Calculated properties

FeSbSe [P2₁/c]
functional: optB88-vdW
net magnetic moment μ: 0.00 μB/atom

ZnCdHg₂S₄ [I4̄2m]
functional: r2SCAN+rVV10
net magnetic moment μ: 0.00 μB/atom

Mg₄CsP₃ [P4/mmm]
functional: r2SCAN
net magnetic moment μ: 0.00 μB/atom

Ni₇Eu₃B₂ [R3̄m]
functional: r2SCAN
net magnetic moment μ: 1.74 μB/atom

LiTiO(PO4) [Pnma]
functional: r2SCAN+U
net magnetic moment μ: 0.00 μB/atom

Al₂MgTe₂S₂ [C2]
functional: r2SCAN+rVV10
net magnetic moment μ: 0.00 μB/atom

In₂Mg₃O₆ [C2/m]
functional: r2SCAN
net magnetic moment μ: 0.00 μB/atom

SrCaTi2O6 [Pmc21]
functional: r2SCAN
net magnetic moment μ: 0.00 μB/atom